First-principles data

[DD-r2SCAN] hafnium dioxide (HfO2) in Pca21, orthorhombic, vacant O site, O site surrounded by 4 Hf atoms averaging 2.18 Å away, m_tot(q = +2) = 0 μB, m_tot(q = +1) = 1 μB, q = +1 not in its ground-state configuration: double donor level (+1/+2) above Ev = 4.15 eV, double donor level (+1/+2) below Ec = 2.72 eV
[rev-vdW-DF2//r2SCAN+rVV10] a-Si3N4 slab terminated by NH2 (4.3 nm⁻²) and NH (4.3 nm⁻²), reaction Ru(tmm)(CO)3 → Ru(tmm)(CO)2* + CO (Ru(tmm)(CO)3 = tricarbonyl(trimethylenemethane)ruthenium) at a full inhibitor layer of benzenethiol (bound by PhSH + NH2* → C6H5S* + NH3; 3.4 per nm²), less one molecule per cell,, cell footprint 1.16 nm² (remark: not checked against measurements; an unconfirmed saddle; its edge-sharing tetrahedra may be unusually reactive; one patch of a glass that a learned potential made; the slab has a lower form): saddle-point energy relative to the isolated reactants = 1.70 eV, ΔE‡ (from the adsorbed state) = 2.16 eV, ΔETS = ETS(with inhibitor) − ETS(without inhibitor), best site on each surface = 0.72 eV
[HSE06 on r2SCAN geometries] amorphous Ga2O3, O atom (bonded to 4 Ga; 3.06 Å from the defect) at an O vacancy (charge 0; the missing O was bonded to 3 Ga; nearest metals Ga at 1.3 Å, Ga at 1.8 Å, Ga at 1.9 Å, Ga at 3.2 Å and Ga at 3.4 Å) (remark: such values missed their lab check; a learned potential made the glass; includes a lasting rearrangement of the glass): electric quadrupole coupling constant C_Q of the O-17 nucleus = 3.44 MHz
[ωB97M-V/SMD//B3LYP-D4] H3O⁺-assisted Si–O bond scission of Si(OH)F2-OH by aqueous HF, 3 additional explicit water molecules, 1 M preassociated etchant, associative pathway (remark: this method missed its lab check; the change with temperature is unreliable): ΔG‡(80 °C, largest rise from reactants or any earlier minimum) = 56.2 kJ/mol, log10 k (Eyring, per bond, k in s⁻¹, 80 °C, 1 M preassociated etchant) = 4.6
[HSE06 on r2SCAN geometries] a-InGaZnO4 at a low density of 5.53 g/cm³, In atom (neighbours O at 2.05, 2.09, 2.10, 2.20 and 2.23 Å; nearest metal Ga at 3.07 Å; 3.52 Å from the defect) at interstitial H (charge 0; as H on metal; nearest metals Zn at 1.7 Å, Zn at 1.7 Å, Ga at 3.0 Å, Zn at 3.3 Å and In at 3.4 Å) (remark: a learned potential made the glass; the structure isn't a minimum in HSE06; this form is never the stable one in HSE06): s-orbital spin population in the atom's PAW sphere = -0.001 electrons, p component of the local spin magnetization in the PAW sphere = -0.001 electrons, on-site d spin population (PAW sphere) = 0.000 electrons
[RPBE//rev-vdW-DF2] fluorine adatom layer on the aluminum-terminated RuAl(100) surface, 1.07 nm² of surface per periodic cell (remark: not checked against measurements; the surface itself rearranges; may be far too high, as forms that rebuild the surface were set aside): adlayer formation energy per adsorbate at 20.5/nm², with gas-phase F2 as the reference state = -3.47 eV, adlayer formation energy per adsorbate at 21.4/nm², with gas-phase F2 as the reference state = -3.38 eV, adlayer formation energy per adsorbate at 22.3/nm², with gas-phase F2 as the reference state = -3.28 eV
[B2GP-PLYP-D3(BJ)//ωB97X-D3(BJ)] gas-phase EI fragmentation pathway SiH(OSiH3) + e⁻ → [SiH]⁺ + SiH3O + 2e⁻ (remark: not checked against measurements): thermochemical reaction threshold ΔE(0 K) = 13.18 eV
[harmonic transition-state theory on optB88-vdW//rev-vdW-DF2] AlH3Cl* + TaCl4* → TaHCl4* + AlH2Cl* step on the (110) surface of Al3Ta with Al termination (remark: the same calculation in rev-vdW-DF2 missed its lab check on barriers; the program warned about an electronic state; a lower path, on which other bonds change too, may exist): log10 of the forward rate coefficient in s⁻¹ per surface site at 200 °C, for unit coverages of the reactants = 3.5, log10 of the forward rate coefficient in s⁻¹ per surface site at 300 °C, for unit coverages of the reactants = 5.2, log10 of the forward rate coefficient in s⁻¹ per surface site at 400 °C, for unit coverages of the reactants = 6.4
[RPBE//rev-vdW-DF2] adsorbed CO2 on Ni–Si-terminated NiSi(010) (lattice constants ordered b < a < c) (remark: the same calculation in rev-vdW-DF2 missed its lab check): E_ads (negative if bound) = -0.38 eV, formation energy relative to H2O(g), CH4(g) and H2(g) = 1.63 eV
[r2SCAN+rVV10] Ta-doped 2H-WS2 (P63/mmc, 12.5% of W sites substituted, 2.3×10²¹ cm⁻³), layered crystal in bulk form, ordered neutral dopants, lattice vectors from the r2SCAN+rVV10-relaxed undoped crystal (remark: not checked against measurements): direction-averaged linear strain of the lattice at zero stress = 0.065 %, lattice strain Δc/c₀ at zero stress = -1.364 %, stress-free strain perpendicular to c = 0.780 %, relative change in lattice parameter per unit dopant concentration = 0.28 Å^3, calculated lattice-strain contribution to the doping-induced band gap change = -0.081 eV
[RPBE//PBE0-D3(BJ)] gas-phase reaction HfCl3 → HfCl2 + Cl (remark: not checked against measurements): reaction enthalpy at 298 K = 482.5 kJ/mol
[HSE06+rVV10 on r2SCAN+rVV10 geometries] single W atom on freestanding graphene with an alternating N/O-substituted divacancy of 4 rim atoms (remark: the same calculation in r2SCAN+rVV10 missed its lab check): energy at the penetration transition state, referenced to the free atom = -2.76 eV, transition-state energy for passing through the sheet, relative to an adatom on the pristine sheet = -2.21 eV